Computed values

CuPdLa₄O₈ [C2/m, no. 12] was studied in MACE-MPA-0 (machine-learned potential), where its volume equals 15 Å³ per atom.
Within PBEsol, ZrS₂ [Pca2₁, no. 29] (uniaxial strain ε = +1.5% along [100]) is found to have a hole mass (harmonic mean over directions) of 0.336 m_e, an energy relative to the unstrained cell of 1.977 meV/atom and a uniaxial stress, positive in tension of 2.175 GPa.